Q: What does r2SCAN give for the recoil ejection of H from the surface of Si(100)-(2×1) with H-saturated dimers (1 H on each dimer Si) (1.18 nm² slab at 0 K, outermost H launched along the outward normal, 1 bond to substrate Si) (remark: this method missed its lab check on differences between elements' cohesive energies)?
A: The vertical dissociation energy for removing a neutral hydrogen atom at fixed geometry is 3.51 eV.